DD-r2SCAN + one-dimensional multiphonon theory with HSE06 coupling predicts that a silicon–vacancy defect pair (SiC–VC) in 4H-SiC (one C(h) and one C(k) site, total magnetic moment 1 μB in charge state +1 and 0 μB in charge state 0, metastable configuration for charge +1) (remark: from an extrapolated curve; such values missed their lab check badly, and real capture can be far faster) has a hole-capture cross section of the 0 charge state at 300 K, direct multiphonon process of 6e-18 cm².